- Li$_2$ZrN$_2$ (lithium zirconium nitride) (#164): r²SCAN m$_h$* along the heaviest direction 3.07 m_0, energy separation between the highest and second-highest valence bands at the VBM k-point 0.00 eV, minimum interband spacing to the next-higher band over near-edge electron states 2.60 eV, minimum energy spacing between the highest and second-highest valence bands near the band edge 0.00 eV, absolute CBM offset between spin channels 0.00 eV, energy separation between the VBM and the opposite-spin valence band edge 0.00 eV
- OsIrAl$_2$ (#225): PBEsol mean atomic volume 13.3 Å^3/atom
- D1a WNi$_4$: r²SCAN crystallographic density D$_x$ 12.24 g/cc, ΔE vs. competing phases -7 meV/atom, crystal binding energy relative to isolated atoms 5.38 eV/atom, N(E$_F$) 0.87 per eV per atom
- Hg$_2$O (mercury(I) oxide) (#63): HSE06 computed E$_g$ (direct) 1.77 eV
- AlSnSbO$_6$ (#149): r²SCAN magnetic moment 0.00 Bohr magnetons per atom
- LuRh$_3$B$_2$ (#191), wavelength: 633, thickness: 10: r2SCAN+rVV10, for the best-conducting or the mean polarisation energy of the lowest-lying plasmon mode for the most conducting or the mean polarization 13.05 eV
- K$_3$VO$_3$S (#11): r2SCAN+rVV10 crystallographic density D$_x$ 2.58 g/cc, ΔE vs. competing phases -24 meV/atom, crystal binding energy relative to isolated atoms 4.61 eV/atom
- In2Ge3Se2Cl2 (P-3m1), element: Ge: r2SCAN, with a core hole average Ge 3d5/2 core-electron binding energy (CEBE) in the core-hole approach 29.72 eV, range of Ge 3d5/2 core-level binding energies across sites 2.72 eV